DFT results

Formula	Case	Method	Remark	Result
atomic phosphorus adsorbed on the Al–Rh-terminated (110) surface of RhAl	1.3 P atoms/nm², most stable site	rev-vdW-DF2	-	maximum relaxation distance of any host atom 0.22 Å; host strain energy E$_{strain}$ 0.27 eV
atomic nitrogen incorporated interstitially just below the Al-terminated (110) facet of Al$_{3}$Ta	1.4 N atoms/nm², most stable site up to 2.15 Å deep	rev-vdW-DF2	-	maximum relaxation distance of any host atom 0.27 Å; host strain energy E$_{strain}$ 0.42 eV
carbon interstitial in the subsurface region of Rh(111)	1.8 C atoms/nm², most stable site up to 2.15 Å deep	rev-vdW-DF2	-	maximum relaxation distance of any host atom 0.21 Å; host strain energy E$_{strain}$ 0.67 eV
adsorbed S atom on the Cu(111) surface	2.0 S atoms/nm², most stable site	rev-vdW-DF2	-	maximum relaxation distance of any host atom 0.10 Å; host strain energy E$_{strain}$ 0.09 eV
subsurface interstitial C under the Si-terminated TaSi2(10-12) surface	1.0 C atoms/nm², most stable site 2.15 to 4.3 Å deep	rev-vdW-DF2	-	maximum relaxation distance of any host atom 0.36 Å; host strain energy E$_{strain}$ 1.73 eV
atomic P on the Si-terminated tetragonal MoSi2(112) surface	1.2 P atoms/nm², most stable site	rev-vdW-DF2	-	maximum relaxation distance of any host atom 0.50 Å; host strain energy E$_{strain}$ 0.35 eV
atomic chlorine incorporated interstitially just below the Si-terminated (111) facet of NiSi$_{2}$	2.0 Cl atoms/nm², most stable site up to 2.58 Å deep	rev-vdW-DF2	a host atom moved far off its site; metastable, as a structure with a displaced host atom lies over 1 eV lower	maximum relaxation distance of any host atom 1.29 Å; host strain energy E$_{strain}$ 3.64 eV
TS for N penetration into the Al/Ir-terminated IrAl(110) surface	2.0 N atoms/nm², between its most stable site up to 2.15 Å deep and that 2.15 to 4.3 Å deep	rev-vdW-DF2	-	maximum relaxation distance of any host atom 0.33 Å; host strain energy E$_{strain}$ 1.50 eV
transition state for diffusion of H into the Si-terminated C54-TiSi2(111) surface	axes a < b < c, the most weakly bound atom of an adsorbed layer of 10.3 H atoms/nm² (7 per cell), with the others left on the surface, between its most stable site on the surface and that up to 2.15 Å deep	rev-vdW-DF2	the clean surface is partly reconstructed; the layer reconstructs the surface, and other reconstructions may be lower	largest shift in a host atom's position caused by all hydrogen atoms in the cell 1.13 Å; substrate deformation energy per supercell caused by all its H atoms 1.49 eV
the transition state for diffusion of O into the Si-terminated CoSi2(111) surface	2.0 O atoms/nm², between its most stable site up to 2.58 Å deep and that 2.58 to 5.16 Å deep	rev-vdW-DF2	-	maximum relaxation distance of any host atom 0.66 Å; host strain energy E$_{strain}$ 1.64 eV
subsurface interstitial O under the Al/Sc-terminated Al3Sc(111) surface	the most weakly bound atom of an adsorbed layer of 4.6 O atoms/nm² (4 per cell), with the others left on the surface, most stable site 2.15 to 4.3 Å deep	rev-vdW-DF2	-	largest shift in a host atom's position caused by all oxygen atoms in the cell 0.33 Å; substrate deformation energy per supercell caused by all its O atoms 0.71 eV
TS for inward diffusion of C at Si-terminated NbSi$_{2}$(10-12)	1.0 C atoms/nm², between its most stable site on the surface and that up to 2.15 Å deep	rev-vdW-DF2	-	maximum relaxation distance of any host atom 1.02 Å; host strain energy E$_{strain}$ 1.31 eV